Calculated properties

Formula & Space group & System & Method & Remark & Result \\
\hline
Ru (ruthenium) & P6₃/mmc, hexagonal & freestanding 1.17 nm (101̄0) film, 10-layer slab, Ru-terminated on both sides with an as-cut outer interlayer spacing of 0.78 Å, ordered H adlayer on the top surface at 8.7 atoms/nm² & RPBE on rescaled r2SCAN geometries & this method missed its lab check on elements' work functions & (Φ_top + Φ_bottom)/2 4.83 eV \\
α-aluminum oxide & R3̄c, rhombohedral & Niᵢ defect, -1 charge state, S = 1/2, symmetry close to C1 & HSE & this charge is never the stable one & total net spin on aluminum atoms 0.29 electrons; total net spin on nickel atoms 0.22 electrons; total net spin on oxygen atoms 0.50 electrons \\
a shorted capacitor of tetragonal (P4mm) KNbO3 (001) between Ru-ended RuAl(001) electrodes & - & 16 cation planes thick, ending in NbO2 below and KO above, CsCl-type RuAl strained to fit the film, abrupt single-domain model, polarized toward the top interface & PBEsol with a finer k-mesh on r2SCAN+rVV10 geometries & the same calculation in HSE06 missed its lab check; the electrode is strained by up to 5.8%; sensitive to the k-mesh; carriers spilled into the film in r2SCAN+rVV10, so barriers and fields reflect a pinned band edge, not the interface & n-type Schottky barrier with polarisation pointing away from the interface 0.30 eV; conduction-band offset from the electrode Fermi level (P toward the interface) -0.19 eV; Φp (P pointing away from the interface) 1.24 eV; hole barrier Φh at the interface with positive bound polarization charge 1.73 eV \\
NiSi₂ (nickel disilicide) & - & open step edge parallel to [112̄] between (111) terraces, CaF2 structure, single-trilayer step on unreconstructed (597) vicinal, complete Si/Ni/Si terraces of width 13.3 Å, next-to-lowest-energy PBEsol edge termination at the center of the chemical potential window, 5-coordinate Si as its least coordinated site, 1 additional Si per edge repeat compared with bulk plus terraces & LDA on rescaled PBEsol geometries & the same calculation in r2SCAN+rVV10 missed its lab check & step-edge formation energy per repeat (Δμ at the centre of the window between the elemental limits) 1214 meV; step energy per unit length at chemical potentials midway between the pure-element limits 184.9 meV/Å; E_step per period (Ni-rich, μ_Ni = μ of pure Ni) 1559 meV; E_step per period (Si-rich, μ_Si = μ of pure Si) 869 meV \\
WF₆ adsorbate on bixbyite Y₂O₃(111) bearing 9.3 F per nm² from fluorination & - & undissociated, 0.52 molecules/nm² & r2SCAN+rVV10 & one of several forms of this termination & Q_Bader(adsorbate), net -0.48 e; vacuum-level change caused by the adsorbate 0.72 eV \\
AlN(101̄0) surface with each top-layer Al capped by one OH and each top-layer N by one H & - & band of the umbrella of CH3 bonded to Si (3 modes per cell) at the reacting site after the step O-H* + SiMe3(NMe2) → O-SiMe3* + HNMe2, 0.9 nm² supercell & GGA-PBEsol & not checked against measurements; the product may have lower forms & IR band intensity per simulation cell (electric field along the surface normal) 25 km/mol \\
(001)-oriented polar orthorhombic Hf₀.₅Zr₀.₅O₂ (space group Pca2_1) between short-circuited (110)-oriented tungsten electrodes & - & 8 cation planes thick, ordered alloy, bcc W strained to fit the film, single domain, polarization counted from cubic fluorite, with Si in place of all the outermost cations at its top interface, polarized away from the top interface & RPBE on r2SCAN+rVV10 geometries & not checked against measurements; an interface reacted & through-thickness electric field in the film (positive along P, negative against it) 0.9 MV/cm \\
amorphous indium zinc oxide with an atomic In:Zn ratio of 5:1 & - & O atom (bonded to 3 In at 2.07 to 2.14 Å), defect-free, melt-quenched sample 4 & r²SCAN & such values missed their lab check; a learned potential made the glass & ¹⁷O quadrupole coupling constant (C_Q) 5.31 MHz; electric field gradient asymmetry parameter 0.41 \\
quartz-type germania & - & interstitial Fe (Feᵢ) diffusion, path: the lowest for long-range travel along one line, charge +2 & r²SCAN & a rival form or path lies close; not checked against measurements & migration volume (positive if pressure raises the barrier) 5.9 Å3 \\
ZrO₂ (polar orthorhombic, No. 29) doped with Sr and W on 3.12% and 3.12% of the cation sites respectively & - & cell relaxed to zero stress, single Zr₃₀SrWO₆₄ SQS, all units switched together through Pbcm, oxygen penetrating the cation planes & GGA-PBEsol & not checked against measurements & energy barrier for polarization reversal 129.8 meV per formula unit; energy difference between the reversed and initial states at fixed dopant positions 0.5 meV per formula unit; Ps = ΔP/2 along the c axis 67.0 μC/cm2 \\
InGaZnO₄ (amorphous, quench rate = 3 K/ps) & - & O atom (neighbours Ga at 1.84 Å (which has 4 O), Zn at 1.95 Å (4 O), In at 2.12 Å (5 O)), quenched, defect-free, sample ID 7, 1 eV broadening applied, energy calibrant: measured ZnO peak & r2SCAN with a full core hole & not checked against measurements; a learned potential made the glass & O K-edge absorption cross section at the 1st of 3 peaks 0.87 Mb; cross section at the 2nd of 3 maxima in the O K-edge NEXAFS 0.89 Mb; absolute height of the 3rd of 3 oxygen K-edge absorption peaks 0.38 Mb \\
IrO(chd)* → IrO* + chd* on the Ir(100) surface & - & chd: 1,3-cyclohexadiene & r2SCAN+rVV10//rev-vdW-DF2 & the same calculation in rev-vdW-DF2 missed its lab check; the barrier may be far too high, as the path may not begin at the reactant's lowest pose; DFT didn't follow the whole path; the saddle is mainly another motion than the bond's breaking & forward barrier Ea,fwd, referenced to the adsorbed reactant 1.31 eV \\